DFT results

[HSE06 hybrid DFT] GaPSi (No. 160): computed band gap = 1.67 eV
[DFT (PBEsol)] Ga2Al3PSb4 (R3m), +3% shear strain between [0001] and [11-20] (remark: without LO-TO splitting): top optical phonon = 411 cm⁻¹
[PET-OMat-S (machine-learned potential)] BaCaMg (No. 107), biaxially strained by +1% in the (110) plane: energy relative to the unstrained cell = 0.786 meV/atom, mean in-plane stress, positive in tension = 0.304 GPa
[DFT (PBEsol)] Cd3Zn4Se7 (R3) (remark: doubtful): static permittivity = 11.0